Simulation summary

According to r²SCAN+rVV10, a (3 1 -1) slab of boron carbide in Cm (remark: may be polar) has a surface energy of 3.46 J/m^2. According to r²SCAN, a (10-11) slab of Cu3ScSe3 in R-3 has a surface energy of 0.42 J/m^2. According to r²SCAN, the (011) surface of CuPdTe4 in P2/m (remark: perhaps lowered by a distortion) has a surface energy of 0.28 J/m^2. At the r²SCAN level, a (1 2 2) slab of Fe13Ni3 in Amm2 shows a surface energy of 2.60 J/m^2. According to r²SCAN, a (1 1 5) slab of Ti2Co7 in Fmmm has a surface energy of 2.46 J/m^2. At the r²SCAN level, a (10-12) slab of Ce5Si3 in P63/mcm shows a surface energy of 0.98 J/m^2. According to r²SCAN+rVV10, a (0 0 1) slab of Ca2TiO4 in I4/mmm has a surface energy of 1.24 J/m^2. At the GGA-PBEsol level, a (1 0 3) slab of TbTa2Os2 in I4/mmm shows a surface energy of 2.20 J/m^2. According to r²SCAN, a (01-15) slab of Sc2Ni3Ir in R-3m (spin-paired calculation) has a surface energy of 2.12 J/m^2. According to r²SCAN, a (0 1 2) slab of NaCuSe2 in P21/c (remark: may be polar) has a surface energy of 0.28 J/m^2. According to r²SCAN, a (0 1 0) slab of MgHf5N5 in C2/m has a surface energy of 1.68 J/m^2. At the GGA-PBEsol level, a (1 1 0) slab of CsCl-type ruthenium monosilicide shows a surface energy of 1.90 J/m^2.